Q: What does DFT-r2SCAN give for an O substitutional paired with a N substitutional in carbon (C) (Fd-3m) (minimum-energy configuration at every charge state)?
A: The lowest principal value of the elastic dipole (positive if it expands the crystal) (charge 0) is -7.7 eV, the middle principal value of the elastic dipole (positive if it expands the crystal) (charge 0) is 14.0 eV and the highest principal value of the elastic dipole (positive if it expands the crystal) (charge 0) is 25.9 eV.